Calculated properties

With r²SCAN, we obtain for GaYLaGe (Amm2, no. 38) a nearest neighbours (Ga–Ge) of 2.62 Å, a nearest neighbours (Y–Ge) of 3.10 Å and a nearest neighbours (La–Ga) of 3.13 Å. With r²SCAN+rVV10, we obtain for CsHgN (C2/m) a nearest neighbours (N–N) of 1.16 Å, a nearest neighbours (Hg–Hg) of 2.92 Å and a nearest neighbours (Cs–N) of 3.15 Å. With r²SCAN, we obtain for ZnBa2 (Cmc2_1, no. 36) a nearest neighbours (Ba–Zn) of 3.43 Å. Calculations on Fe2Co2Li3O8 (P-1, no. 2) with r²SCAN+U yield a nearest neighbours (Co–O) of 1.87 Å, a nearest neighbours (Fe–O) of 2.00 Å and a nearest neighbours (Li–O) of 2.07 Å. Calculations on ReLa7Cl12 (R-3, no. 148) with r²SCAN+rVV10 yield a nearest neighbours (La–Re) of 2.81 Å and a nearest neighbours (La–Cl) of 2.85 Å. With r²SCAN+rVV10, we obtain for CrO2F2 (C2/m, no. 12) a nearest neighbours (O–O) of 1.31 Å and a nearest neighbours (Cr–F) of 1.92 Å. Calculations on PuNF (P4/nmm) with r²SCAN yield a nearest neighbours (Pu–N) of 2.26 Å and a nearest neighbours (Pu–F) of 2.57 Å. With r²SCAN, we obtain for VMnSe3 (P2_1/m, no. 11) a nearest neighbours (V–Se) of 2.42 Å and a nearest neighbours (Mn–Se) of 2.55 Å.